Computed values

Compound & Symmetry & Case & Method & Remark & Change in the relaxed work of separation per Zn atom (its segregation energy from the crystal to the new surface, negative if it embrittles) [eV] & Relative change in the relaxed work of separation (from the pure crystal's) [%] \\
\hline
Ru & P63/mmc & cleavage through a sheet of Zn on Ru sites in the (0001) plane, 3.95 Zn per nm² or 1 per 4 primitive cells of the plane, neutral cell, cut between atomic planes 2.13 Å apart & r²SCAN+rVV10 on r²SCAN geometries & the same calculation in r2SCAN missed its lab check; r2SCAN probably overstates the clean faces' magnetism & -1.32 & -12.8 \\